DFT results

bare Mo(110) surface, reaction MoOF4 → MoOF3* + F* at a full inhibitor layer of (dimethylamino)trimethylsilane (bound by SiMe3(NMe2) → SiC5H14N* + ½ H2; 2.0 per nm²), 1.54 nm² cell | r²SCAN+rVV10 (remark: not checked against measurements; the inhibitors move aside, over an unknown barrier) | ETS relative to the separated reactants: -3.65 eV | surface reaction barrier starting from the adsorbed state: 0.13 eV | reaction energy from the separated reactants to the adsorbed products: -3.80 eV
wurtzite-structure ZnO with 2.08% cation-site occupancy by hafnium and 2.08% charge-compensating metal-site vacancies, stress-free, one quasi-random Zn46HfO48 cell, single domain | r²SCAN+rVV10 | clamped-ion piezoelectric constant e33: -0.63 C m⁻² | e33 (internal-strain contribution): 2.21 C m⁻² | unrelaxed-ion elastic constant C33: 307 GPa
zinc-blende AlP (F-43m), Sn on P's site, charge -1 | HSE06 | Sn-Al bond length (4 nearest Al atoms): 2.52 Å | harmonic tin–aluminum stretch constant for the 4 closest aluminum atoms: 8.3 eV/Å²
gaseous W(O)H, name: hydridooxotungsten | binary-encounter-Bethe (BEB) theory on Hartree-Fock orbitals with an ωB97M-V threshold (remark: not checked against measurements; Hartree-Fock's electronic state may differ from DFT's) | electron-impact TICS at 10 eV: 0.169 Å² | electron-impact TICS at 12 eV: 0.469 Å² | electron-impact TICS at 15 eV: 1.30 Å² | electron-impact TICS at 20 eV: 2.91 Å² | electron-impact TICS at 30 eV: 4.90 Å² | electron-impact TICS at 50 eV: 6.34 Å²